Formula, Symmetry, Case, Functional, Mean C–Ge distance over 3 neighbors of the defect C atom in a 64-site cell with one k-point [angstrom]
diamond-cubic Ge, Fd-3m, "Bi on Ge's site next to C on Ge's site, at the measured lattice, charge +1, C3v symmetry", DFT (PBEsol), 2.069